Simulation summary

With rev-vdW-DF2//r2SCAN+rVV10, we obtain for the reaction H2O(g) → O(surface) + H2(g) on Ge(111) with a full Cl monolayer, one per outermost Ge, plus 7.2 adsorbed O per nm² (1.25 nm² cell) (remark: r2SCAN+rVV10 missed its lab check on metals; a rebuilt layer, which a real surface needn't reach) a mean reaction energy (from zero up to this coverage) of 0.29 eV.